Calculated properties

* Ba<sub>4</sub>AlGe<sub>3</sub> (Pmm2, No. 25): r2SCAN shear modulus 19.4 GPa, Young's modulus 48.0 GPa, Poisson ratio 0.24, density 4.82 g/cm³, hydrostatic bulk modulus 29.9 GPa, universal anisotropy index 0.81
* MgNi<sub>4</sub>P<sub>3</sub> (P4/mmm, No. 123): r2SCAN shear modulus 57.3 GPa, Young's modulus 154 GPa, Poisson ratio 0.34, density 5.82 g/cm³, hydrostatic bulk modulus 163 GPa, universal anisotropy index 0.71
* Sc<sub>6</sub>Mg<sub>5</sub>Ag (Cmmm, No. 65): r2SCAN shear modulus 33.9 GPa, Young's modulus 84.5 GPa, Poisson ratio 0.25, density 3.06 g/cm³, hydrostatic bulk modulus 55.7 GPa, universal anisotropy index 2.4
* Fe<sub>3</sub>Pt<sub>13</sub> (Amm2, No. 38): r2SCAN shear modulus 69.9 GPa, Young's modulus 191 GPa, Poisson ratio 0.37, density 18.8 g/cm³, hydrostatic bulk modulus 245 GPa, universal anisotropy index 0.71
* Hf2Ga3Al (Cmmm): r2SCAN shear modulus 72.2 GPa, Young's modulus 179 GPa, Poisson ratio 0.24, density 9.54 g/cm³, hydrostatic bulk modulus 115 GPa, universal anisotropy index 0.10
* Sr<sub>2</sub>NiIr<sub>2</sub> (Immm, No. 71): r2SCAN shear modulus 40.2 GPa, Young's modulus 106 GPa, Poisson ratio 0.31, density 9.41 g/cm³, hydrostatic bulk modulus 87.8 GPa, universal anisotropy index 1.0
* MgIr<sub>2</sub>Si<sub>2</sub> (P4/nmm, No. 129): r2SCAN shear modulus 55.5 GPa, Young's modulus 151 GPa, Poisson ratio 0.36, density 9.81 g/cm³, hydrostatic bulk modulus 181 GPa, universal anisotropy index 0.67
* LaYInGa (P4mm, No. 99): r2SCAN shear modulus 27.9 GPa, Young's modulus 72.3 GPa, Poisson ratio 0.30, density 6.42 g/cm³, hydrostatic bulk modulus 59.0 GPa, universal anisotropy index 2.0